At the LDA level, a (010)-oriented surface of ordered Mg0.25Cd0.75Te (Cm) (film 11.5 angstroms in thickness) (remark: doubtful: it includes the strain energy of another functional's geometry) shows an E_surf of 0.4 J m⁻².
At the r2SCAN+D3(BJ)-ATM level, a (11-20)-oriented surface of Sr3SSe2 (P-3m1) (film 10.8 angstroms in thickness) shows a calculated lowest direct band-gap energy E_dir of 2.210 eV.
According to GGA-PBEsol, Sb substituting for Te in a sheet of Li2TeI6 (1 in 7) has a substitution energy of -0.1 eV.
According to r²SCAN, a (001)-oriented surface of Mg2GeSi2O8 (C2/m) (film 15.2 angstroms in thickness) has an E_surf of 1.7 J m⁻².
According to r²SCAN, Se incorporated on the N sublattice (site 3 of 7) in Sc4Al3N7 (R3m) (Se doping level: 4.76%) has a calculated largest gap near E_F of 0.618 eV and a calculated gap between the highest occupied and lowest unoccupied levels of 0.000 eV.
At the r2SCAN+SOC level, a (100)-oriented surface of SrCa2Zn2 (I4/mmm) (film 7.4 angstroms in thickness) shows a vacuum work function of 2.7 eV.
At the revPBE0 level, Ba4Sr4CuAg3Sb4 (P-43m) shows a median photon energy hν for optical transitions of 1.881 eV.
According to SCAN, a neutral vacant Sn site in MgIn2SnO6 (R3) (vs. pure elements, 40 atoms/cell) (remark: doubtful: it includes the strain energy of another functional's geometry) has a ΔE_f of 11.3 eV.
At the r²SCAN level, ordered In0.5Ga0.5Sb (C222) shows a cell length a of 3.133 angstrom, a lattice parameter b of 24.18 angstrom and a c of 8.107 angstrom.
According to r²SCAN, In substituting for Ge (site 2 of 3) in La2Pd3ZnGe4 (C222) (1 in 12) has a density of states within about 0.4 eV of the Fermi energy of 0.395 states/eV per atom.
According to HSE06+D3(BJ), a 2D slab of BiSb5Se6Te3 (Cm) (1 monolayer) has a CBM depth below vacuum of 4.6 eV.
According to r2SCAN+rVV10, Hf2ZrS4Se2 (Cm) has a reciprocal of the direction-averaged inverse hole effective mass of 0.340 mₑ.
According to HSE12s+SOC, Sc5GeTe4 (I4/m) has a density of states within about 0.2 eV of the Fermi energy of 0.503 states/eV per atom.
At the GAM level, the (100) surface of Sr3As2 (Immm) (9.1 Å film) shows a calculated bandgap of 0.0 eV.
At the LDA level, a (11-20)-oriented surface of IrCo2Ni (P-6m2) (film 6.5 angstroms in thickness) shows a density of states within about 0.2 eV of the Fermi energy of 1.723 states/eV per atom, a spin polarization near E_F of -41.20 % and a highest spin magnetic moment among all atomic sites of 1.851 Bohr magnetons.
At the mBEEF level, a (100)-oriented surface of PbClI (P4/nmm) (film 7.1 angstroms in thickness) shows a valence band maximum below the vacuum level of 6.9 eV.
At the PBEsol+SOC level, Nd incorporated on the La sublattice in rhombohedral perovskite lanthanum gallium oxide (Nd doping level: 25%) shows a cell spin magnetic moment of 2.951 Bohr magnetons, a highest spin magnetic moment among all atomic sites of 2.789 Bohr magnetons and a highest atom-resolved orbital moment m_L in absolute value of 1.681 Bohr magnetons.
According to HSE, Cd incorporated on the Sn sublattice in RhSn2 (I4/mcm) (1 of 16 replaced) has a density of states within about 0.4 eV of the Fermi energy of 0.321 states/eV per atom.
At the TASK level, Ru incorporated on the In sublattice in InGaS3 (P61) (1 of 6 replaced) (remark: doubtful: the moment doesn't fit the electron count, so bands are partly filled on this k-mesh) shows a cell spin magnetic moment of 0.876 Bohr magnetons and a highest spin magnetic moment among all atomic sites of 0.588 Bohr magnetons.
At the LDA level, a neutral Ru-on-Pt antisite defect (next to 8 Al and 2 Cu) in RuPt2CuAl8 (P422) (supercell of 24 atoms) shows a density of states within about 0.4 eV of the Fermi energy of 0.426 states/eV per atom.
At the HSE level, a (11-20)-oriented surface of La2PtAl (R3m) (film 13.6 angstroms in thickness) shows a calculated bandgap of 0.0 eV.
According to r²SCAN, ordered Sn0.25Ge0.5Si0.25TeS (P2) has a reciprocal of the direction-averaged inverse hole effective mass of 0.914 mₑ and an energy relative to the composition-weighted average of SnGe2SiTe8 and SnGe2SiS8 in their P-4 forms of 24.27 meV atom⁻¹.
According to PBEsol+U, half-Heusler HoPdBi has a density of states within about 0.2 eV of the Fermi energy of 2.359 states/eV per atom, an average Fermi velocity of 1.237 10⁵ m/s, a spin polarization near E_F of -76.52 % and a highest spin magnetic moment among all atomic sites of 3.320 Bohr magnetons.
According to HSE, Mo3Ru2Ni (P-6m2) has a density of states within about 0.4 eV of the Fermi energy of 0.628 states/eV per atom.